First-principles data

Compound	Space group	Case	Functional	Longitudinal modulus CL as entered in AMSET [GPa]
AuAlTe2	Ibam	temperature: 300, carriers: electrons, doping: 19	strained cells' stresses (r²SCAN+D4)	39
InGa2AsTe3	Cm	temperature: 300, bands: hse06, carriers: holes, doping: 19	strained cells' stresses (r²SCAN+rVV10)	70
beta-tellurium(VI) oxide	-	temperature: 300, bands: hse06, carriers: holes, doping: 19	strained cells' stresses (r²SCAN)	267
chalcopyrite ZnSiP2	I-42d	temperature: 300, carriers: electrons, doping: 19	strained cells' stresses (r²SCAN+rVV10)	176
lithium hexachloroniobate (LiNbCl6)	R-3	temperature: 300, bands: hse06, carriers: holes, doping: 19	strained cells' stresses (r²SCAN+rVV10)	40
magnesium imide (MgNH)	P4/nmm	temperature: 300, carriers: electrons, doping: 19	strained cells' stresses (r²SCAN+rVV10)	72
Cu2PdWSe4	P-42m	temperature: 300, bands: hse06, carriers: electrons, doping: 19	strained cells' stresses (r²SCAN)	73
Ba2TiSnO6	Fm-3m	temperature: 600, bands: hse06, carriers: electrons, doping: 21	strained cells' stresses (r²SCAN)	313
GaSi6SCl	P3m1	temperature: 300, bands: hse06, carriers: electrons, doping: 19	strained cells' stresses (r²SCAN+rVV10)	80
Ga2GeI2	I-4m2	temperature: 300, bands: hse06, carriers: holes, doping: 19	strained cells' stresses (r²SCAN+rVV10)	42
Ba2Mg2SnN4	Ibam	temperature: 300, bands: hse06, carriers: electrons, doping: 19	strained cells' stresses (r²SCAN)	121
Pb3Zr2TiO9	P3m1	-	strained cells' stresses (r²SCAN)	177
CuBe2BS4	I-4	temperature: 600, bands: hse06, carriers: holes, doping: 19	strained cells' stresses (r²SCAN)	200
cubic cadmium(II) sulfide	F-43m	-	strained cells' stresses (r²SCAN)	83
CaMgSn2O6	R3	temperature: 300, carriers: electrons, doping: 19	r2SCAN	237
RbSmSe2	R-3m	-	strained cells' stresses (PBEsol)	69